DFT results

Crystal & Space group & Case & Theory & Remark & Result \\
\hline
ordered Ba0.5Ca0.5SnO3 & P4/mmm, No. 123 & - & PBE & - & theoretical density 6.036 g/cm3; mean nearest-neighbour (NN) spacing 2.229 Å; a-axis lattice constant 5.842 Å; length of lattice vector c 4.117 Å; average nearest-neighbor distance at the 6-coordinate Sn site 2.064 Å \\
Ni3Pd & P-3m1, No. 164 & - & EAM (force field) & - & lowest Γ-point phonon frequency excluding acoustic modes (imaginary reported as negative) 20.40 1/cm \\
GeSb2Se2Te2 & Imm2 & - & PET-OMAD-S (machine-learned potential) & - & volume per atom 28.5 Å^3/atom \\
ordered Cd0.5Zn0.5Br2 & - & atomically thin sheet & HSEsol & - & IP 7.90 eV \\
Au7Cu3 & C2, No. 5 & - & WC & - & calculated E_g 0.00 eV \\
PtNi3Ge4 & Pm & - & PBE & - & D(E) averaged from about 0.2 eV below to about 0.2 eV above E_F 0.314 states/eV per atom \\
NiO & R-3m & - & revPBE & doubtful: the k-points may have missed a band edge, or a crossing of bands & average electron effective mass 1.01 m0 \\
L12 Pd3Fe & Pm-3m, No. 221 & biaxial ε_∥ = +2.4%, (001) plane & PET-OMat-S (machine-learned potential) & - & ΔE vs. the undeformed cell 8.368 meV per atom; direction-averaged in-plane stress σ_ip (positive for tension) 3.614 GPa \\
Hf2ZrO6 & P-3m1 & at 5 GPa & r2SCAN & - & calculated lowest direct band-gap energy E_dir 4.317 eV \\
tungsten trisulfide & P4/ncc, No. 130 & - & r2SCAN & doubtful: it includes the strain energy of another functional's geometry & formation enthalpy -0.40 eV per atom \\
Zn2SSe & R3m & - & PBEsol & - & theoretical density 4.838 g/cm3; mean nearest-neighbour (NN) spacing 2.349 Å; a-axis lattice constant 3.885 Å; length of lattice vector c 19.05 Å; shortest distance between zinc and a neighbouring atom 2.316 Å \\
CeAlSn & I41md, No. 109 & biaxial ε_∥ = -1.6%, (001) plane & PBEsol & doubtful & D(E) averaged from about 0.2 eV below to about 0.2 eV above E_F 2.476 states/eV per atom \\
Ti3Ta3Ru4Cu2 & P-3m1, No. 164 & - & PBE & - & volume per atom 15.2 Å^3/atom \\
B2AsSb & P3m1, No. 156 & - & PBE0 & - & calculated lowest direct band-gap energy E_dir 2.561 eV \\
EuSnN2 & P3m1 & +0.8% biaxial strain in the (0001) plane & PBE & - & average electron speed at the Fermi level 0.877 10⁵ m/s; maximum atom-resolved spin moment 6.327 μ_B; ΔE vs. the undeformed cell 0.627 meV per atom; direction-averaged in-plane stress σ_ip (positive for tension) 0.767 GPa \\
ordered In0.5Ga0.25Al0.25P & P3m1, No. 156 & P3m1-ordered, unlike-pair fraction 10% & GFN1-xTB (tight binding) & - & E − E(P3m1 order, 20% unlike pairs) -4.129 meV per atom \\
SnSi5C6 & P31m & - & GFN1-xTB (tight binding) & - & volume per atom 11.6 Å^3/atom \\
ordered Sn0.5Ge0.5O2 & Pnc2, No. 30 & - & SevenNet-0 (machine-learned potential) & - & volume per atom 11.0 Å^3/atom \\
ScInO3 & R3c & -1% biaxial strain in the (10-10) plane & HSEsol & - & calculated lowest direct band-gap energy E_dir 4.392 eV \\
YIn3Ga2N6 & P3m1, No. 156 & - & MACE-MPA-0 (machine-learned potential) & without LO-TO splitting & highest phonon wavenumber at q = 0 (without LO–TO splitting) 533 1/cm \\
ordered Cd0.5Hg0.25Zn0.25S & P3m1, No. 156 & biaxial ε_∥ = -1.6%, (0001) plane & PBE+D3(BJ) & - & direction-averaged hole mass m_h (harmonic mean) 0.266 m0; ΔE vs. the undeformed cell 3.520 meV per atom; direction-averaged in-plane stress σ_ip (positive for tension) -1.474 GPa \\
Na2Ba6BiAsO12 & R-3, No. 148 & - & MACE-MPA-0+D3(BJ) (machine-learned potential) & without LO-TO splitting & highest phonon wavenumber at q = 0 (without LO–TO splitting) 572 1/cm \\
Tl2CO & P3m1, No. 156 & - & WC & - & D(E) averaged from about 0.2 eV below to about 0.2 eV above E_F 0.211 states/eV per atom; average electron speed at the Fermi level 4.686 10⁵ m/s \\
FeNi3S8 & R-3 & - & PET-OMat-S (machine-learned potential) & - & Voigt–Reuss–Hill shear modulus 65.28 GPa; aggregate Young's modulus Y (VRH) 163.6 GPa; C11 199.3 GPa; C12 68.85 GPa; C13 64.01 GPa; C33 202.2 GPa \\